Calculations on a neutral Bi atom on Si's site in H-terminated Si(001)-(2×1) under −3.0% biaxial strain (simulation cell of area 2.22 nm²) with rev-vdW-DF2//r2SCAN+rVV10 (remark: r2SCAN+rVV10 missed its lab check; a state is metallic, and so sensitive to the k-mesh; the dopant has lost some of that site's bonds) yield a segregation energy from the ninth atomic layer to the top atomic layer (negative if favourable) of -0.30 eV.